First-principles data

ZnCdTi2C2Se2 (No. 25), 2 + 2 superlattice / DFT-PBE / mean distance from Zn to its 2 nearest neighbours 2.036 Å